First-principles data

Formula & Space group & Method & Remark & Result \\
\hline
hexagonal HfSiC₂ & P6₃mc & MACE-MPA-0 (machine-learned potential) & doubtful: it relaxed to a cell whose proportions differ from the given one's by over 8% & lowest q = 0 optical phonon frequency ν_opt (minus sign if imaginary) 57.82 1/cm \\
orthorhombic SnGe₂O₆ & C222 & r2SCAN+rVV10 & - & E_f -1.6 eV atom⁻¹ \\